Computed values

Q: What does r²SCAN give for tetragonal Nb2Fe (I4/mmm, #139)?
A: The magnetic moment is 0.28 μB per atom.

Q: What does PBEsol give for the (110) face of tetragonal Pd4Te (P-42_1c, #114) (film thickness 3.8 Å)?
A: The work function is 4.85 eV.

Task: estimate the PET-OMat-S (machine-learned potential) result for Ti2AgAu3 (Imma).
Answer: elastic Debye temperature 225.1 K

Task: estimate the r²SCAN result for the (110) face of monoclinic Ba2V2O7 (barium divanadate) (C2/m, #12) (film thickness 12.3 Å).
Answer: ionization energy 5.93 eV

Q: What does PBEsol give for the (100) surface of EuCoGe3 (I4mm) (6.4 Å film)?
A: The magnetic moment is 1.36 μB per atom.

Task: estimate the PBEsol result for vanadium on the niobium site in tetragonal NbRh2Pt (P4/mmm, #123) (on 1 of 8 sublattice sites).
Answer: density of states within about 0.4 eV of the Fermi level 0.652 states/eV per atom

Task: estimate the PBEsol result for monoclinic Mg2ZnO3 (P2/m, #10).
Answer: shear modulus (Hill average) 103.9 GPa, Young's modulus (Hill average) 258.7 GPa, Poisson's ratio (Hill average) 0.245, longitudinal speed of sound in a polycrystal 8.066 km/s, transverse speed of sound in a polycrystal 4.686 km/s and elastic Debye temperature 731.5 K

Task: estimate the mBEEF result for S substituting for Se (next to 2 Sn and 1 V) in a sheet of VSnSe4 (4.17% S) (remark: doubtful: the cells may differ in a second way, such as a distortion that only some of them made, so their differences needn't come from the stated change).
Answer: work function 6.13 eV

Task: estimate the PBEsol result for the (10-10) surface of RuCoNi2 (R-3m) (6.6 Å film).
Answer: density of states within about 0.2 eV of the Fermi level 1.579 states/eV per atom, spin polarisation near the Fermi level -39.02 % and largest spin moment on one atom 1.899 μB

Q: What does HSE06 give for the (100) face of tetragonal MnFeAl2 (I-4m2, #119) (film thickness 7.2 Å)?
A: The work function is 4.26 eV.

Task: estimate the r2SCAN-L result for vanadium on the platinum site in pyrite platinum dinitride (on 1 of 8 sublattice sites) (remark: doubtful: the moment doesn't fit the electron count, so bands are partly filled on this k-mesh).
Answer: net spin moment of the cell 1.281 μB and largest spin moment on one atom 1.449 μB

Task: estimate the HSE06 result for Ba4Hf3O10 (I4/mmm).
Answer: lattice constant a 4.156 Å and lattice constant c 30.04 Å

Q: What does BEEF-vdW give for delafossite PdCoO2 (R-3m, #166) (remark: doubtful: the average over energy may be far from the value at the Fermi level itself, and can even change the other way)?
A: The density of states within about 0.4 eV of the Fermi level is 0.254 states/eV per atom.

Q: What does HSE06+D3 give for an isolated sheet of monoclinic ZrSSe (P2/m, #10) (1-layer-thick film)?
A: The cleavage energy is 0.24 J/m².

Task: estimate the PBEsol result for a neutral Pt vacancy (site 5 of 5) in Y2Pt8P (Cm) (33-atom cell).
Answer: density of states within about 0.4 eV of the Fermi level 0.477 states/eV per atom

Q: What does TASK give for hexagonal Sc3Ru2NiSn3 (P-62m, #189)?
A: The computed band gap is 0.00 eV.

Task: estimate the SevenNet-l3i5 (machine-learned potential) result for tetragonal Cr8BC3 (P422, #89).
Answer: bulk modulus 297 GPa

Q: What does r²SCAN give for hexagonal Zr2TiC (P-6m2, #187)?
A: The lattice constant a is 3.182 Å and the lattice constant c is 15.72 Å.

Task: estimate the PBE0 result for YGaSc4Al4N10 (C2).
Answer: computed band gap 2.87 eV

Q: What does rVV10 give for an isolated sheet of trigonal TaSeTe (P3m1, #156) (2-layer-thick film)?
A: The density of states within about 0.2 eV of the Fermi level is 0.701 states/eV per atom.

Q: What does GFN1-xTB (tight binding) give for tetragonal Ga4Al2P3As3 (P-4m2, #115)?
A: The bulk modulus is 58 GPa.

Q: What does r²SCAN give for monoclinic TaNb2W4Cr (C2/m, #12)?
A: The volume is 16.1 Å³ per atom.

Task: estimate the PET-MAD-S 1.6 (machine-learned potential) result for monoclinic ordered TaSe0.75S1.25 (Cm, #8) (remark: doubtful: it includes the strain energy of another functional's geometry).
Answer: energy of mixing from TaS2 and TaSe2 in the R-3m structure 1.787 meV/atom

Q: What does HSE06 give for cubic TiW2Mn (F-43m, #216)?
A: The computed band gap is 0.00 eV.